| Crystal | Space group | Case | Method | Remark | Result |
|---|---|---|---|---|---|
| PbSrNa₂Cl₆ | R3 | - | optB86b-vdW | doubtful: it includes the strain energy of another functional's geometry | formation enthalpy -2.00 eV per atom |
| LuAl | Pm-3m | +0.8% uniaxial strain along [001] | hybrid DFT (HSE06) | - | DOS within ~0.2 eV of EF 0.343 states/eV per atom; Fermi velocity averaged over the Fermi surface 8.047 10⁵ m/s; E(ε) − E(0) 0.268 meV atom⁻¹; uniaxial normal stress (compression negative) 0.517 GPa |
| ordered PtSn₀.₅Si₀.₅S | P2₁ | - | OFR2 | - | mixing enthalpy with respect to Pca21 PtSiS and Pca21 PtSnS 43.27 meV atom⁻¹ |
| Al4NAs3 | Amm2 | - | hybrid DFT (HSE06) | - | lowest q = 0 optical phonon frequency ν_opt (minus sign if imaginary) 64.24 cm⁻¹ |
| BaCu2GeS4 | P3121 | -0.8% biaxial strain in the (0001) plane | DFT (r2SCAN) | - | E(ε) − E(0) 0.990 meV atom⁻¹; mean in-plane stress σ∥ (positive = tensile) -0.940 GPa |
| hexagonal SnPt | - | (0001) in-plane biaxial strain of -1.5% | DFT (r2SCAN) | - | DOS within ~0.2 eV of EF 0.345 states/eV per atom; Fermi velocity averaged over the Fermi surface 10.15 10⁵ m/s; E(ε) − E(0) 8.100 meV atom⁻¹; mean in-plane stress σ∥ (positive = tensile) -4.268 GPa |
| Cu₂W | P6/mmm | - | BEEF-vdW | - | formation enthalpy 0.42 eV per atom |
| InAuPtSr | R3m | - | DFT (r2SCAN) | - | formation enthalpy -0.72 eV per atom |